| crystal | symmetry | case | theory | result |
|---|---|---|---|---|
| Fe2CoPt3NiRh | Pm | 2/2 superlattice | SevenNet-0 (machine-learned potential) | shear modulus (VRH average) 57.49 GPa; aggregate Young's modulus Y (VRH) 156.7 GPa |
| intermetallic BaSrAl8 | P4/mmm | 1/1 superlattice | PET-OMAD-S (machine-learned potential) | shear modulus (VRH average) 20.03 GPa; aggregate Young's modulus Y (VRH) 53.11 GPa |
| intermetallic Hf3Zr3AlSn | R-3 | 2/2 superlattice | PET-OMat-S (machine-learned potential) | shear modulus (VRH average) 44.49 GPa; aggregate Young's modulus Y (VRH) 116.0 GPa; Poisson's ratio νH in the Hill approximation 0.303; isotropic aggregate VP 4.135 km s⁻¹; transverse wave speed cT in a polycrystalline solid 2.197 km s⁻¹; Debye temperature from elastic wave velocities 262.9 K |
| Co2Pt2CuNi | Pmn21 | 2 + 2 superlattice | PET-OMat-S (machine-learned potential) | shear modulus (VRH average) 82.73 GPa; aggregate Young's modulus Y (VRH) 216.4 GPa |
| K2CdPbPSb | Pm | 1 + 1 superlattice | PET-OMAD-S (machine-learned potential) | shear modulus (VRH average) 9.81 GPa; aggregate Young's modulus Y (VRH) 25.32 GPa; Poisson's ratio νH in the Hill approximation 0.290; isotropic aggregate VP 2.724 km s⁻¹; transverse wave speed cT in a polycrystalline solid 1.481 km s⁻¹; Debye temperature from elastic wave velocities 151.7 K |
| SrZnNF | P4/nmm | - | PET-MAD-S 1.6 (machine-learned potential) | shear modulus (VRH average) 29.55 GPa; aggregate Young's modulus Y (VRH) 79.48 GPa; C11 139.9 GPa; C12 53.99 GPa; C13 56.62 GPa; C33 155.7 GPa |
| FeRuCo2Ni2 | Pc | 2 + 2 superlattice | MACE-MPA-0 (machine-learned potential) | shear modulus (VRH average) 91.97 GPa; aggregate Young's modulus Y (VRH) 237.2 GPa |
| intermetallic CoNiCu2 | P2/c | 2/2 superlattice | EAM (force field) | shear modulus (VRH average) 60.03 GPa; aggregate Young's modulus Y (VRH) 157.7 GPa |
| Ca4AsPO | I4mm | 1/1 superlattice | MACE-MPA-0 (machine-learned potential) | shear modulus (VRH average) 37.84 GPa; aggregate Young's modulus Y (VRH) 93.02 GPa; highest phonon frequency at q = 0 for the cell used in the calculation 420.7 cm⁻¹; Poisson's ratio νH in the Hill approximation 0.229; isotropic aggregate VP 6.057 km s⁻¹; transverse wave speed cT in a polycrystalline solid 3.590 km s⁻¹ |
| SiGe | I-4m2 | 3/3 superlattice | Tersoff (force field) | shear modulus (VRH average) 55.49 GPa; aggregate Young's modulus Y (VRH) 137.1 GPa |
| Li2SrTaNbO7 | I4mm | 1/1 superlattice | MACE-MPA-0+D3(BJ) (machine-learned potential) | shear modulus (VRH average) 72.68 GPa; aggregate Young's modulus Y (VRH) 181.0 GPa; highest phonon frequency at q = 0 for the cell used in the calculation 797.8 cm⁻¹; Poisson's ratio νH in the Hill approximation 0.245; isotropic aggregate VP 6.204 km s⁻¹; transverse wave speed cT in a polycrystalline solid 3.604 km s⁻¹ |
| Co2Ni2Si3Ge | Pm | - | MACE-MPA-0 (machine-learned potential) | shear modulus (VRH average) 82.59 GPa; aggregate Young's modulus Y (VRH) 213.7 GPa; highest phonon frequency at q = 0 for the cell used in the calculation 364.0 cm⁻¹; Poisson's ratio νH in the Hill approximation 0.294; isotropic aggregate VP 6.507 km s⁻¹; transverse wave speed cT in a polycrystalline solid 3.516 km s⁻¹ |
| lithium silver gallium oxide (LiAgGa2O4) | P3m1 | 1/1 superlattice | SevenNet-0 (machine-learned potential) | shear modulus (VRH average) 23.06 GPa; aggregate Young's modulus Y (VRH) 63.75 GPa; C11 135.9 GPa; C12 78.48 GPa; C13 59.67 GPa; C33 145.0 GPa |
| Ga2SbAs | P-4m2 | 2/2 superlattice | PET-MAD-S 1.6 (machine-learned potential) | shear modulus (VRH average) 35.62 GPa; aggregate Young's modulus Y (VRH) 88.18 GPa; Poisson's ratio νH in the Hill approximation 0.238; Vickers hardness (empirical model) 5.378 GPa; isotropic aggregate VP 4.374 km s⁻¹; transverse wave speed cT in a polycrystalline solid 2.565 km s⁻¹ |
| magnesium cadmium oxide (MgCdO2) | Cm | - | MACE-MPA-0 (machine-learned potential) | shear modulus (VRH average) 28.48 GPa; aggregate Young's modulus Y (VRH) 77.59 GPa; highest phonon frequency at q = 0 for the cell used in the calculation 506.6 cm⁻¹; Poisson's ratio νH in the Hill approximation 0.362; isotropic aggregate VP 5.212 km s⁻¹; transverse wave speed cT in a polycrystalline solid 2.422 km s⁻¹ |
| TiGaAl2Sb2As2 | P-4m2 | 2/2 superlattice | PET-OMat-S (machine-learned potential) | shear modulus (VRH average) 18.88 GPa; aggregate Young's modulus Y (VRH) 50.74 GPa; C11 91.00 GPa; C12 28.07 GPa; C13 44.49 GPa; C33 71.36 GPa |
| intermetallic PdCuInBi | P3m1 | - | PET-MAD-S 1.6 (machine-learned potential) | shear modulus (VRH average) 21.08 GPa; aggregate Young's modulus Y (VRH) 58.37 GPa; C11 101.1 GPa; C12 82.20 GPa; C13 66.79 GPa; C33 125.5 GPa |
| barium lanthanum aluminum silicide (BaLaAl2Si2) | P6/mmm | 2/2 superlattice | PET-OMAD-S (machine-learned potential) | shear modulus (VRH average) 30.58 GPa; aggregate Young's modulus Y (VRH) 76.31 GPa; C11 97.86 GPa; C12 43.62 GPa; C13 25.49 GPa; C33 76.72 GPa |
| Mg3AsP | P-3m1 | 2/2 superlattice | MACE-MPA-0 (machine-learned potential) | shear modulus (VRH average) 14.28 GPa; aggregate Young's modulus Y (VRH) 39.61 GPa; C11 92.86 GPa; C12 60.01 GPa; C13 32.59 GPa; C33 93.96 GPa |
| MnFeS2O8 | C2/m | 1 + 1 superlattice | MACE-MPA-0 (machine-learned potential) | shear modulus (VRH average) 28.96 GPa; aggregate Young's modulus Y (VRH) 74.34 GPa; highest phonon frequency at q = 0 for the cell used in the calculation 1136 cm⁻¹; Poisson's ratio νH in the Hill approximation 0.283; isotropic aggregate VP 5.404 km s⁻¹; transverse wave speed cT in a polycrystalline solid 2.971 km s⁻¹ |
| In4Al2PNSb4 | P-4m2 | 1 + 1 superlattice | PET-MAD-S 1.6 (machine-learned potential) | shear modulus (VRH average) 25.69 GPa; aggregate Young's modulus Y (VRH) 67.08 GPa; Poisson's ratio νH in the Hill approximation 0.306; Vickers hardness (empirical model) 3.879 GPa; isotropic aggregate VP 4.185 km s⁻¹; transverse wave speed cT in a polycrystalline solid 2.215 km s⁻¹ |
| intermetallic MnFe6Co | Amm2 | - | MEAM (force field) | shear modulus (VRH average) 79.43 GPa; aggregate Young's modulus Y (VRH) 207.6 GPa; Poisson's ratio νH in the Hill approximation 0.307; isotropic aggregate VP 5.977 km s⁻¹; transverse wave speed cT in a polycrystalline solid 3.156 km s⁻¹; Debye temperature from elastic wave velocities 462.9 K |
| Co2PtCu | P2/m | - | EAM (force field) | shear modulus (VRH average) 53.64 GPa; aggregate Young's modulus Y (VRH) 146.4 GPa; highest phonon frequency at q = 0 for the cell used in the calculation 283.8 cm⁻¹; Poisson's ratio νH in the Hill approximation 0.365; isotropic aggregate VP 4.380 km s⁻¹; transverse wave speed cT in a polycrystalline solid 2.018 km s⁻¹ |
| CoRhNi2Cu2 | P3m1 | 1 + 1 superlattice | PET-OMat-S (machine-learned potential) | shear modulus (VRH average) 79.30 GPa; aggregate Young's modulus Y (VRH) 207.6 GPa; C11 319.2 GPa; C12 130.3 GPa; C13 103.9 GPa; C33 315.9 GPa |